Calculated properties

Within DFT (r2SCAN), neutral V_{In} in Sc6In2N (No. 225) (36-site supercell) is found to have a mean radial displacement of the defect's first coordination shell (positive outward) of 0.021 angstrom and a largest host-atom relaxation distance of 0.025 angstrom.